| crystal | symmetry | method | remark | ΔE$_{f}$ [eV/atom] | measured |
|---|---|---|---|---|---|
| CuNi$_{5}$Mn$_{2}$ | No. 139 | rMS-RPBEl | doubtful: it includes the strain energy of another functional's geometry | -0.15 | - |
| LaFAt$_{2}$ | No. 160 | rev-vdW-DF2 | - | -2.49 | - |
| AsPTe$_{2}$S$_{4}$ | No. 1 | RPA@r2SCAN | doubtful: it includes the strain energy of another functional's geometry | -0.12 | - |
| CdSb$_{2}$ | No. 205 | TPSS | - | 0.16 | - |
| Na$_{2}$Li$_{2}$MoO$_{4}$ | No. 12 | PBEsol | - | -1.77 | - |
| PuGa | No. 65 | PBEsol | - | -0.51 | - |
| CaAgS2 | P4/mmm | r2SCAN | - | -1.17 | - |
| tetragonal dimolybdenum boride | - | PBEsol | - | -0.36 | formation enthalpy -25.5 kcal/mol (298 K) |
| Ba$_{2}$CdO$_{3}$ | No. 62 | MACE-MPA-0 (machine-learned potential) | - | -2.16 | - |
| Mg$_{4}$Ag$_{3}$Ge | No. 166 | rMS-RPBEl | - | -0.23 | - |
| Ag$_{3}$CoCu$_{6}$Al$_{2}$ | No. 8 | PBEsol | - | 0.02 | - |
| AsGaCl$_{6}$ | No. 148 | HSE06 | - | -0.75 | - |
| PbGeBr$_{4}$ | No. 5 | PET-OMat-S (machine-learned potential) | doubtful: it includes the strain energy of another functional's geometry | -0.88 | - |
| Zr$_{2}$SnS$_{4}$Te$_{2}$ | No. 8 | MS-PBEl | doubtful: it includes the strain energy of another functional's geometry | -0.92 | - |
| MgSrCaFeO$_{6}$ | No. 216 | OFR2 | - | -1.86 | - |
| Sn2Ta2Se7Te | Pm | HSE06+D3(BJ) | doubtful: it includes the strain energy of another functional's geometry | -0.53 | - |